Calculated properties

Zn₂Se₃O₈ (C2/c) by r2SCAN + spin-orbit coupling → energy separation of the spin-split valence bands 0.00 meV, α (VB spin splitting) 0.00 eV Å, spin splitting Δ_CB 0.00 meV, spin-splitting coefficient α for conduction electrons 0.00 eV Å
Nb₂Co₃Ir₃ (P6̄m2) by r2SCAN meta-GGA → magnitude of m_s(Co) with SOC 1.57 μ_B
Rb₂LiCl₃ (Cmcm) by r2SCAN+rVV10 → effective mass of holes in the c direction 0.74 mₑ, effective hole mass parallel to a 44 mₑ
ScIr₂Ga (P4/mmm) by r2SCAN meta-GGA → Im ε_inter at ħω = 3 eV 11, Im ε_inter at ħω = 5 eV 14
ZrZnGe (I4/mmm) by r2SCAN meta-GGA (remark: metallic, and in good metals electrons carry most of the heat) → bulk-to-shear modulus ratio 1.90, longitudinal acoustic velocity 5.24 km s⁻¹, transverse speed of sound 2.92 km s⁻¹, average sound velocity 3.25 km s⁻¹, Debye temperature 374 K, κ_ph,min 0.92 W/m·K
Cs5Np2F12 (P-1) by r2SCAN+U → average Cs Bader charge 0.92 e, average Np Bader charge 2.62 e, average F Bader charge -0.82 e
Na4InRh3O8 (R-3m) by r2SCAN meta-GGA → In 5s orbital occupancy per atom 0.6, band center ε_5s − E_VBM of occupied In states -5.63 eV, In 5p orbital occupancy per atom 0.7, band center ε_5p − E_VBM of occupied In states -5.00 eV, Rh 4d orbital occupancy per atom 7.4, band center ε_4d − E_VBM of occupied Rh states -2.19 eV
CsMgPuF6 (Imma) by r2SCAN+U → E_hull 50 meV atom⁻¹, theoretical density 5.63 g/cm³
Y₃Ni₇B₂ (P6₃/mmc) by r2SCAN meta-GGA → absorption cross section per particle volume (C_abs/V) for a small sphere immersed in water, 400 to 700 nm 16 μm²/μm³, absorption cross section per particle volume (C_abs/V) for a small sphere immersed in water, 700 to 1350 nm 4.5 μm²/μm³
ZnMoF6 (P-31c) by r2SCAN+U → largest sphere-integrated spin magnetisation 1.13 μ_B, ΔE (lowest non-altermagnetic order minus lowest altermagnetic order) -0.4 meV per magnetic atom
CaLa₂Pd₃ (P4/mmm) by r2SCAN meta-GGA → compression modulus 64 GPa
MgSn₃Br₈ (C222), 119Sn Mössbauer spectrum by r2SCAN+rVV10 → average isomer shift relative to CaSnO₃ or SnO₂ 4.17 mm/s
MgCuIn (P6̄2m) by r2SCAN meta-GGA → dip position in the reflection spectrum 720 nm, reflectivity at the dip 65 %
K₂InPuBr₆ (P2₁/c) by r2SCAN+U → NN Pu–Br separation 2.88 Å, NN In–Br separation 3.22 Å, NN K–Br separation 3.31 Å
YMgAlS4 (Imma) by r2SCAN meta-GGA → average Y Bader charge 2.03 e, average Mg Bader charge 1.71 e, average Al Bader charge 2.35 e, average S Bader charge -1.52 e
Ta₄C₂SbP (P6̄m2) by r2SCAN meta-GGA → P-site V_zz -0.56 ×10²¹ V/m², η_Q(P) 0.00
ordered AuIn₀.₅Al₀.₅ (R3̄m) by r2SCAN meta-GGA → unsigned quadrupole coupling constant (QCC) of Al 6.42 MHz, highest-frequency Al NQR line 1.93 MHz
K₂FeC₄O₄ (Fddd) by r2SCAN meta-GGA → electron effective mass 5.80 mₑ
C₁₄H₁₄CdN₆O₃S₂ (C2/c) by r2SCAN+rVV10 shifted to the HSE06 gap → n_∞ 1.81, high-frequency dielectric constant 3.26, index of refraction at 589 nm 1.85, optical birefringence (λ → ∞) 0.373, birefringence at 589 nm 0.411, Abbe no. 23
Ba₂Au₆ZnSi (Fm3̄m) by r2SCAN meta-GGA → Im ε_inter at ħω = 0.5 eV 45, Im ε_inter at ħω = 0.75 eV 58, Im ε_inter at ħω = 1 eV 25, Im ε_inter at ħω = 1.25 eV 11, Im ε_inter at ħω = 1.5 eV 6.9, Im ε_inter at ħω = 2 eV 5.1
V₂Ru₃ (I4/mmm) by r2SCAN meta-GGA → V 3d partial density of states at the Fermi level per eV per V atom 0.95, Ru 4d partial density of states at the Fermi level per eV per Ru atom 0.51
Ti₃Fe₈Si (R3m) by r2SCAN meta-GGA → avg. Bader vol. (Ti) 10.6 Å^3, avg. Bader vol. (Fe) 13.3 Å^3, avg. Bader vol. (Si) 17.1 Å^3
Rh₅CuAl₄ (P4/mmm) by r2SCAN meta-GGA → Rh 4d partial density of states at the Fermi level per eV per Rh atom 0.38, Cu 3d partial density of states at the Fermi level per eV per Cu atom 0.33, Al 3p partial density of states at the Fermi level per eV per Al atom 0.091
HoNiSn (P6̄2m) by r2SCAN meta-GGA → absorption cross section per particle volume (C_abs/V) for a small sphere immersed in water, 400 to 700 nm 13 μm²/μm³, absorption cross section per particle volume (C_abs/V) for a small sphere immersed in water, 700 to 1350 nm 3.4 μm²/μm³
La₂CuGaSe₅ (Cmc2₁) by r2SCAN+rVV10 → elastic constant C44 25.1 GPa, elastic constant C55 34.3 GPa, elastic constant C66 35.0 GPa
Hf₂Ni₃Sn₂ (R3m) by r2SCAN meta-GGA → elastic shear modulus 56.9 GPa, Young's modulus (Y) 152 GPa, Poisson's ratio 0.33, theoretical density 10.9 g/cm³, hydrostatic bulk modulus 149 GPa, universal anisotropy index (5G_V/G_R + K_V/K_R − 6) 0.67
La₂Mg₁₆Rh (R3m) by r2SCAN meta-GGA → bulk resistivity times mean free path along the axis where the product is largest 33.0 ×10⁻¹⁶ Ω m²
Lu₅Ge₃O (P6₃/mcm) by r2SCAN meta-GGA → DOS at the Fermi level 0.29 per eV per atom
Ce(IO₃)₃ (P2₁/c) by r2SCAN meta-GGA → volume magnetization μ_0M 0.057 T
RbGdSiSe₄ (P2₁) by r2SCAN+rVV10 → Rb 4p orbital occupancy per atom 6.0, band center ε_4p − E_VBM of occupied Rb states -10.36 eV, Gd 5d orbital occupancy per atom 1.7, Gd 4f orbital occupancy per atom 7.1, band center ε_4f − E_VBM of occupied Gd states -4.59 eV, Si 3p orbital occupancy per atom 2.3
La₃Y₄In₄ (Immm) by r2SCAN meta-GGA → In 5s orbital occupancy per atom 1.2, mean energy of the filled indium 5s states measured from the Fermi level -5.55 eV, In 5p orbital occupancy per atom 2.5, mean energy of the filled indium 5p states measured from the Fermi level -1.42 eV
Ta2GaB (P63/mmc) by r2SCAN meta-GGA → Re(ε) at 633 nm 5.4, imaginary part of the dielectric function at 633 nm 18